First-principles data

Fe3Co2, (0001) film, about 8 Å thick ({111} on the underlying cubic axes), with Pd for the outermost Co; GGA-PBE; vacuum work function: 4.4 eV
In₄AuCo (R-3m, #166); MACE-MPA-0 (machine-learned potential) (remark: without LO-TO splitting); highest-frequency Γ mode without LO–TO splitting: 194 1/cm
BiSb₇S₆Se₆, two-dimensional (2D) nanosheet; PET-OMat-S (machine-learned potential) (remark: doubtful: it includes the strain energy of another functional's geometry); formation energy per atom: -0.3 eV per atom
(110)-oriented Pd surface (Fm-3m, #225), 12.5 Å film; revPBE (remark: doubtful: it includes the strain energy of another functional's geometry); E_surf: 1.4 J/m²; vs measured: Pd (fcc, Fm-3m): mean surface energy = 2.1 J/m²
SnSb₂Se₂Te₂ (R-3m, #166); DFT-LDA; electronic density of states near the Fermi level (within about 0.4 eV): 0.398 states/eV per atom
BiSbSTe₂ (R3m, #160), two-dimensional (2D) nanosheet, 1 layer; r²SCAN+D3(BJ) (remark: doubtful: it includes the strain energy of another functional's geometry); formation energy per atom: -0.1 eV per atom
NbZrBa₂O₆ (P4/mmm, #123), neutral Ba vacancy defect (VBa), 30-atom cell; r2SCAN meta-GGA; electronic density of states near the Fermi level (within about 0.4 eV): 0.085 states/eV per atom
W2MoSi6, (001) film, about 10 Å thick ({100} on the underlying tetragonal axes), with Hf for the outermost W; GGA-PBE; vacuum work function: 4.2 eV
GaAs, (110)-oriented film, about 10 Å thick, with N for the outermost As; GGA-PBE; mean nearest-neighbor separation: 2.212 angstrom; thickness between the outermost atoms: 6.893 angstrom; nearest-neighbour distance from a substitution site to the rest of the slab: 1.925 angstrom
(100)-oriented GaTlSeTe surface (P4/mbm, #127), 12.7 Å film; GGA-PBE; conduction band minimum below the vacuum level: 4.8 eV
(11-20)-oriented AgCo surface (P-6m2, #187), 8.1 Å film; GGA-PBE; electronic density of states near the Fermi level (within about 0.2 eV): 1.073 states/eV per atom; spin polarization near E_F: -67.68 %; largest atomic spin magnetic moment: 1.810 μB
B2 CoFe (Pm-3m); GGA-PBEsol; cell parameter a: 2.802 angstrom; volumetric mass density: 8.662 g/cm³; mean nearest-neighbor separation: 2.427 angstrom; shortest interatomic distance: 2.427 angstrom; vs measured: a = 2.86 Å (wairauite), density = 8.23 g/cm³ (wairauite, calculated from X-ray cell)
Al2AsP (P-4m2); GGA-PBE; mean atomic volume: 22 Å^3/atom
(11-20)-oriented CSi₃ surface (R3m, #160), 6.6 Å film; GGA-PBEsol; mean nearest-neighbor separation: 1.983 angstrom; slab thickness between the outermost nuclei: 6.449 angstrom; shortest interatomic distance: 1.829 angstrom
InBPSb (P3m1, #156); GGA-PBEsol; lowest zone-centre optic mode frequency (negative when imaginary): 54.79 1/cm
VNbC (P3m1, #156), neutral B interstitial (Bᵢ), 27-atom cell, from the pure elements; GGA-PBEsol; formation energy E_f: -0.9 eV
Mg4TeSe3 (P-43m); GGA-PBE; static dielectric constant: 8
(010)-oriented Sn₂Sb₂Te₅ surface (Cm, #8), 6.2 Å film; HSEsol; conduction band minimum below the vacuum level: 3.8 eV
HfNi2GaAs (I4mm); MACE-MPA-0 (machine-learned potential); mean atomic volume: 15 Å^3/atom
(10-10)-oriented CuAuSb₂ surface (P-3m1, #164), 15.1 Å film; GGA-PBEsol; vacuum work function: 4.4 eV
wurtzite MgTe (P63mc), neutral Mg vacancy, 36-atom cell; GGA-PBE; largest atomic spin magnetic moment: 0.201 μB
AgCa₂Si, (010)-oriented film, about 8 Å thick (on the ordered crystal's own axes), with Au for the outermost Ag; PBE+rVV10L; calculated electronic band gap: 0.0 eV
LiBeAs (P4/nmm), (100) surface, 5.6 Å film; HSE06@PBE; calculated minimum direct energy gap: 1.345 eV
Ga2AlAs3 (P3m1), (11-20) surface, 6.1 Å film; HSE06@PBE; calculated minimum direct energy gap: 1.275 eV
ReMo₃S₆Se₂ (Cm, #8), neutral Mo vacancy defect (VMo) (site 2 of 3), 24-atom cell, from the pure elements; PET-OMAD-S (machine-learned potential) (remark: doubtful: it includes the strain energy of another functional's geometry); formation energy E_f: 5.7 eV
GeSiN₂O (P2₁, #4), neutral Si vacancy defect (VSi), 30-atom cell; GGA-PBEsol; total spin magnetic moment of the cell: 3.998 μB; largest atomic spin magnetic moment: 0.674 μB
Si3C2Ge (Pmm2), neutral C vacancy (site 2 of 3), 24-atom cell; GGA-PBE; electronic density of states near the Fermi level (within about 0.4 eV): 0.188 states/eV per atom
Cd₂SSe (P6₃mc, #186); r2SCAN meta-GGA; calculated minimum direct energy gap: 1.173 eV
ZrTiO4 (P2/c), (001) surface, 10.2 Å film; vdW-DF-cx (remark: doubtful: it includes the strain energy of another functional's geometry); E_surf: 1.2 J/m²
Ca₅Sr (C2/m, #12); r2SCAN meta-GGA (remark: doubtful: it includes the strain energy of another functional's geometry); formation energy per atom: 0.0 eV per atom
(11-20)-oriented ZnCdSSe surface (P3m1, #156), 4.1 Å film; PET-OMAD-S (machine-learned potential); E_surf: 0.3 J/m²
Na3BSe3 (C2/c); GGA-PBEsol; formation energy per atom: -0.8 eV per atom